{"compound": "Ti₂N₂ClBr", "space_group": "Pmm2", "method": "MACE-MPA-0+D3(BJ) (machine-learned potential)", "isotropic shear modulus μ (Hill approximation) [GPa]": 31.90, "Hill-averaged Young's modulus [GPa]": 77.69, "Poisson's ratio from the Hill-averaged bulk and shear moduli": 0.218}
{"compound": "CoInO₃", "space_group": "Pm-3m", "method": "SevenNet-l3i5 (machine-learned potential)", "isotropic shear modulus μ (Hill approximation) [GPa]": 59.01, "Hill-averaged Young's modulus [GPa]": 164.5, "single-crystal elastic constant C11 [GPa]": 333.1, "single-crystal elastic constant C12 [GPa]": 222.0, "single-crystal elastic constant C44 [GPa]": 61.41, "Poisson's ratio from the Hill-averaged bulk and shear moduli": 0.394}
{"compound": "Ni4InGa", "space_group": "P-6m2", "method": "MACE-MPA-0 (machine-learned potential)", "isotropic shear modulus μ (Hill approximation) [GPa]": 36.64, "Hill-averaged Young's modulus [GPa]": 101.5, "single-crystal elastic constant C11 [GPa]": 234.6, "single-crystal elastic constant C12 [GPa]": 162.3, "single-crystal elastic constant C13 [GPa]": 66.72, "single-crystal elastic constant C33 [GPa]": 273.3}
{"compound": "ScInSe₃", "space_group": "P6₃/mmc", "method": "MACE-MPA-0 (machine-learned potential)", "isotropic shear modulus μ (Hill approximation) [GPa]": 12.12, "Hill-averaged Young's modulus [GPa]": 33.80, "single-crystal elastic constant C11 [GPa]": 76.18, "single-crystal elastic constant C12 [GPa]": 68.81, "single-crystal elastic constant C13 [GPa]": 24.63, "single-crystal elastic constant C33 [GPa]": 95.47}
{"compound": "wurtzite BP", "space_group": "P63mc", "method": "GFN1-xTB (tight binding)", "isotropic shear modulus μ (Hill approximation) [GPa]": 137.0, "Hill-averaged Young's modulus [GPa]": 321.0, "single-crystal elastic constant C11 [GPa]": 360.8, "single-crystal elastic constant C12 [GPa]": 76.51, "single-crystal elastic constant C13 [GPa]": 43.31, "experimental value": "BP (F-43m): shear modulus 136 GPa, Young's modulus 324 GPa"}
{"compound": "Ba₃BPO₃", "space_group": "P6₃/mmc", "method": "r2SCAN+rVV10", "isotropic shear modulus μ (Hill approximation) [GPa]": 30.93, "Hill-averaged Young's modulus [GPa]": 77.18, "single-crystal elastic constant C11 [GPa]": 121.2, "single-crystal elastic constant C12 [GPa]": 39.43, "single-crystal elastic constant C13 [GPa]": 26.75}
{"compound": "PrAlO2S", "space_group": "P4/mmm", "method": "PET-OMat-S (machine-learned potential)", "isotropic shear modulus μ (Hill approximation) [GPa]": 75.39, "Hill-averaged Young's modulus [GPa]": 191.7, "single-crystal elastic constant C11 [GPa]": 230.4, "single-crystal elastic constant C12 [GPa]": 171.1, "single-crystal elastic constant C13 [GPa]": 53.10, "single-crystal elastic constant C33 [GPa]": 255.2}
{"compound": "Zr₄S₇Se", "space_group": "P3m1", "method": "PET-MAD-S 1.6+D3(BJ) (machine-learned potential)", "isotropic shear modulus μ (Hill approximation) [GPa]": 25.29, "Hill-averaged Young's modulus [GPa]": 62.40, "single-crystal elastic constant C11 [GPa]": 136.3, "single-crystal elastic constant C12 [GPa]": 25.53, "single-crystal elastic constant C13 [GPa]": 11.00, "single-crystal elastic constant C33 [GPa]": 42.32}
{"compound": "CsCl-type cesium iodide", "method": "PBE+D3(BJ)", "isotropic shear modulus μ (Hill approximation) [GPa]": 7.54, "Hill-averaged Young's modulus [GPa]": 18.71, "single-crystal elastic constant C11 [GPa]": 23.83, "single-crystal elastic constant C12 [GPa]": 6.13, "single-crystal elastic constant C44 [GPa]": 6.78, "experimental value": "shear modulus 7.3 GPa (CsCl type), Young's modulus 18 GPa (cubic, polycrystal, 293 K), C11 24.46 GPa (CsCl type, single crystal, 298 K, adiabatic), C12 6.61 GPa (CsCl type, single crystal, 298 K, adiabatic), C44 6.29 GPa (CsCl type, single crystal, 298 K)"}
{"compound": "lithium thioindate", "space_group": "P3m1", "method": "PET-MAD-S 1.6 (machine-learned potential)", "isotropic shear modulus μ (Hill approximation) [GPa]": 15.55, "Hill-averaged Young's modulus [GPa]": 40.94, "single-crystal elastic constant C11 [GPa]": 70.93, "single-crystal elastic constant C12 [GPa]": 35.35, "single-crystal elastic constant C13 [GPa]": 19.49, "single-crystal elastic constant C33 [GPa]": 53.12}
{"compound": "AlGaNSb", "space_group": "Pmm2", "method": "MACE-MPA-0 (machine-learned potential)", "remark": "doubtful: it relaxed to a cell whose proportions differ from the given one's by over 8%", "isotropic shear modulus μ (Hill approximation) [GPa]": 23.51, "Hill-averaged Young's modulus [GPa]": 64.19}
{"compound": "Tl₆Sb₅Bi", "space_group": "P-4m2", "method": "PET-OMAD-S (machine-learned potential)", "isotropic shear modulus μ (Hill approximation) [GPa]": 15.07, "Hill-averaged Young's modulus [GPa]": 39.79, "single-crystal elastic constant C11 [GPa]": 59.55, "single-crystal elastic constant C12 [GPa]": 20.36, "single-crystal elastic constant C13 [GPa]": 30.70, "single-crystal elastic constant C33 [GPa]": 49.24}